First-principles data

compound & symmetry & system & theory & remark & result \\
\hline
Ge$_{2}$SeTe(11-20) surface & R3m & film thickness 8.2 Å & DFT-r2SCAN & - & CBM depth below vacuum 4.08 eV \\
Pt$_{4}$NiAg(110) surface & P4/mmm & film thickness 3.9 Å & DFT-HSE06 & - & calculated energy gap 0.00 eV \\
Ga2TeSe & P63mc & Sb substituting for Te, under +0.8% of biaxial strain in the (0001) plane, 1 in 8 & rev-vdW-DF2 & - & substitution energy 1.12 eV \\
Mg$_{2}$HfO$_{4}$(110) surface & C2/m & film thickness 12.6 Å & LAK & - & CBM depth below vacuum 2.42 eV \\
Pb3Zr2TiO9 & Cm & Ag substituting for Pb (7-fold site), 1 in 9 & DFT-HSE06 & - & calculated largest spacing between adjacent energy levels near the Fermi level 2.937 eV; calculated occupied-unoccupied gap 1.132 eV; total spin magnetic moment of the cell 1 μ_B; maximum spin magnetic moment on a single atom 0.321 μ_B \\
CrPd$_{2}$Au & P4/mmm & neutral Au antisite on the Pd site, 32 atoms/cell & DFT-PBEsol & - & density of states N(E) averaged over approximately E$_{F}$ ± 0.4 eV 0.859 states/eV per atom; spin polarisation in the vicinity of the Fermi level 78.05 %; total spin magnetic moment of the cell 27.04 μ_B; maximum spin magnetic moment on a single atom 3.215 μ_B \\
Ga$_{3}$Al$_{2}$As$_{5}$ & I-4m2 & Zn replacing Ga (site 2 of 2), sublattice concentration 1/9 & DFT-HSE06 & doubtful: it includes the strain energy of another functional's geometry & substitution energy 1.19 eV \\
Sc$_{2}$Ga$_{2}$GeO$_{8}$ & C2/m & neutral Sc vacancy, 26 atoms/cell & DFT-r2SCAN & doubtful & calculated largest spacing between adjacent energy levels near the Fermi level 2.288 eV \\
SnGe7S2Se4Te2 & I4mm & - & rMS-RPBEl & doubtful: it includes the strain energy of another functional's geometry & heat of formation -0.09 eV/atom \\
stannite-type CuZn$_{2}$InS$_{4}$ & - & Cd replacing Zn, doped with 10% cadmium & DFT-HSE06 & - & calculated largest spacing between adjacent energy levels near the Fermi level 1.997 eV; calculated occupied-unoccupied gap 1.997 eV \\
CrPdAs & Pnma & - & DFT-r2SCAN & - & net magnetization 1.04 μB per atom \\
CaBiO$_{3}$ & C2/c & - & DFT (LDA) & - & calculated largest spacing between adjacent energy levels near the Fermi level 0.951 eV; calculated occupied-unoccupied gap 0.951 eV \\